Calculated properties

TiMoB2 [Pmc21]; DFT (r2SCAN); density: 6.68 g/cm³; energy above competing phases: 7 meV/atom; cohesive energy: 6.53 eV/atom; states at Fermi level: 0.16 per eV per atom